First-principles data

orthorhombic YNi$_{2}$In (Pmma) by HSE06 -> computed band gap 0.00 eV
MgCdS2 (I-42d) by LDA -> computed band gap 1.90 eV
monoclinic TaAsP (Cm) by HISS -> computed band gap 0.00 eV
Pt2Co3Cu3 (R-3m), 1 + 1 superlattice by r2SCAN -> computed band gap 0.00 eV